Simulation summary

formula & space group & system & functional & remark & result \\
\hline
single water molecule incorporated molecularly or as two hydroxyl groups in amorphous InGaZnO4 with a low density of 5.24 g cm⁻³ & - & at a site beside a void where it rests at charge 0 as two hydroxyls, with O bonded to Zn at 2.04 Å, In at 2.21 Å, Zn at 2.27 Å, and O bonded to Zn at 1.98 Å, In at 2.15 Å & DFT-r2SCAN & a learned potential made the glass; not checked against measurements, and a related check on crystals missed; one site in one model & energy difference ΔE (two hydroxyls minus intact molecule) -0.37 eV \\
bcc Mo Σ3 (112)[1-10] coherent twin boundary with O at the boundary & - & interstitial dopant, areal concentration 1.37×10¹⁸ m⁻² & LAK + Landauer transport & the same calculation in r2SCAN missed its lab check on pure metals' clean boundaries; may not be converged & change in specific resistance relative to the clean grain boundary 0.117 fΩ m²; areal resistance 0.793 fΩ m²; mean reflection coefficient for electrons 47.8 %; Landauer conductance per unit area 0.6024 ×10¹⁵ S/m² \\
reaction Ru(EtCp)(dmpd)* → Ru(EtCp)* + dmpd* on Ru(10-15) precovered with 11.8 H per nm² & - & 1.69 nm² cell, dmpd: 2,4-dimethylpentadienyl & harmonic transition-state theory on RPBE//rev-vdW-DF2 & may be too fast, as any rise to the separated fragments isn't counted; the reactant is unbound in this method, so this means little & log10(k1/s⁻¹), forward step, T = 200 °C 8.7; log10(k1/s⁻¹), forward step, T = 300 °C 9.5; log10(k1/s⁻¹), forward step, T = 400 °C 10.0 \\
CsCl-type LuHg & Pm-3m, cubic & r2SCAN-relaxed structure & r2SCAN + Boltzmann transport with a constant mean free path & not checked against measurements & transverse Lorentz-force magnetoresistance Δρ/ρ (mean over three axes, B × MFP = 100 T nm) 1.1 %; transverse Lorentz-force magnetoresistance Δρ/ρ (mean over three axes, B × MFP = 1000 T nm) 24 %; longitudinal Lorentz-force magnetoresistance Δρ/ρ0 (three-axis mean, B × mean free path = 100 T nm) 0.18 %; longitudinal Lorentz-force magnetoresistance Δρ/ρ0 (three-axis mean, B × mean free path = 1000 T nm) 3.7 % \\
hydroxylated monoclinic HfO2(-111), with 2.3 terminal OH and 2.3 bridging OH per nm² & - & reaction O-Hf(NMe2)3* → O-Hf(NMe2)(NMeCH2)* + HNMe2 (hydrogen transfer between ligands; following O-H* + Hf(NMe2)4 → O-Hf(NMe2)3* + HNMe2; the grafted Hf is bonded to two O of the surface), 1.31 nm² cell & transition-state theory on RPBE//r2SCAN+rVV10 & not checked against measurements; the products lie above the transition state & base-10 logarithm of the barrier-crossing rate constant in s⁻¹ at 100 °C -6.8; base-10 logarithm of the barrier-crossing rate constant in s⁻¹ at 200 °C -2.7; base-10 logarithm of the barrier-crossing rate constant in s⁻¹ at 300 °C 0.0; base-10 logarithm of the barrier-crossing rate constant in s⁻¹ at 400 °C 1.9 \\
dried a-SiO2 with strained, exposed Si sites and 1.4 free OH/nm² & - & reaction MoCl5 → MoCl4* + Cl* (opening one of the surface's Si-O bonds), 1.45 nm² slab cell, gas phase at 10 Pa & transition-state theory on HSE06-D3(BJ)//r2SCAN+rVV10 & r2SCAN+rVV10 missed its lab check on sticking probabilities; an upper limit; no saddle was found; one patch of a glass that a learned potential made; the slab has a lower form & decadic logarithm of the reaction probability per incident molecule at 250 °C 0.0 \\
adsorbed Al(CH3)2Cl on the Al-terminated γ-TiAl(110) surface & - & - & optB88-vdW//rev-vdW-DF2 & the same calculation in rev-vdW-DF2 missed its lab check & energy of adsorption (negative = exothermic) -1.29 eV; formation energy relative to Al(s), CH4(g), HCl(g) and H2(g) -1.36 eV \\
the reaction Rh(cod)(Cp)* → Rh(cod)* + (Cp)* on Rh(111) & - & cod: 1,5-cyclooctadiene & RPBE//rev-vdW-DF2 & the path may rise further; only an estimate, as no saddle converged; the reactant is unbound in this method, so this means little & forward barrier Ea,fwd, referenced to the adsorbed reactant 0.60 eV \\
SiH3F on the Si/Ti-terminated (0001) surface of Ti5Si3 & - & - & detailed balance with unit sticking on optB88-vdW//rev-vdW-DF2 & the same calculation in rev-vdW-DF2 missed its lab check on binding energies; the program warned about an electronic state & log10(k_des/s⁻¹) at 200 °C -8.3; log10(k_des/s⁻¹) at 300 °C -3.9; log10(k_des/s⁻¹) at 400 °C -0.8 \\
bare Cu(111) & - & HfCl4 adsorbed on a full inhibitor layer of ethanol (bound by EtOH → C2H5O* + ½ H2; 4.7 per nm²), less one molecule per cell,, 1.48 nm² cell & optB88-vdW//r2SCAN+rVV10 & not checked against measurements; includes a rearrangement of the surface; the inhibitors move aside, over an unknown barrier & non-dissociative adsorption energy (negative if bound) -2.31 eV \\
C15 CaPt2 & - & r2SCAN-relaxed structure & r2SCAN + Boltzmann transport with a constant mean free path & not checked against measurements & transverse Lorentz-force magnetoresistance Δρ/ρ (mean over three axes, B × MFP = 100 T nm) 1.9 %; transverse Lorentz-force magnetoresistance Δρ/ρ (mean over three axes, B × MFP = 1000 T nm) 50 %; longitudinal Lorentz-force magnetoresistance Δρ/ρ0 (three-axis mean, B × mean free path = 100 T nm) 1.3 %; longitudinal Lorentz-force magnetoresistance Δρ/ρ0 (three-axis mean, B × mean free path = 1000 T nm) 26 % \\
amorphous phase of In-Ga-Zn-O with 5:1:3 cation stoichiometry & - & In atom (bonded to 6 O; 3.83 Å from the defect) at an O vacancy (charge +2; the missing O was bonded to 3 In; nearest metals In at 2.1 Å, In at 2.4 Å, In at 2.5 Å, Ga at 3.1 Å and Zn at 3.5 Å) & DFT-r2SCAN & not checked against measurements; a learned potential made the glass; without the cell's charged background, about 0.2 eV higher per unit of positive charge; with the core hole its sign may differ & In 1s binding energy shift in the initial-state approximation, relative to the In mean in the pristine film 0.08 eV; defect-induced initial-state shift in the In 1s binding energy of the same atom 0.32 eV \\
Mo at an W site in a-W64B20N16 & - & arithmetic mean over sites & RPBE on r2SCAN geometries & not checked against measurements; a learned potential made the glass; sites were chosen for an easy hop of the host's atom & E_bind to an adjacent W vacancy (> 0 for attraction) 0.02 eV; Em into a neighbouring V_W 0.63 eV; vacancy-hop activation energy relative to W self-diffusion (migration barrier difference minus binding energy) -0.15 eV \\
RuAl & Pm-3m, cubic & oxygen displaced off-center from the ruthenium lattice site & DFT-r2SCAN & - & defect relaxation volume (216-site supercell) 2.3 Å^3; d_min(defect–Al) 1.83 Å; off-centre displacement of the O defect atom from its site 1.23 Å; Bader charge of the O defect atom -1.49 e \\
LuPdIn & P-62m, hexagonal & - & DFT-PBEsol & not checked against measurements & (ħω_p,a)² 10.0 eV²; squared Drude plasma frequency (ħω_p)² along c 28.1 eV² \\
TiN & Fm-3m & randomly placed O atoms on N sites, 5.8 per 100 lattice sites, or 12% of the N sites & DFT-PBEsol & - & d_min(O–O) 2.89 Å; smallest separation between any oxygen atom and its nearest nitrogen neighbour 2.91 Å; smallest separation between any oxygen atom and its nearest titanium neighbour 2.08 Å; d_min(N–N) 2.94 Å; smallest separation between any nitrogen atom and its nearest titanium neighbour 2.00 Å; d_min(Ti–Ti) 2.80 Å \\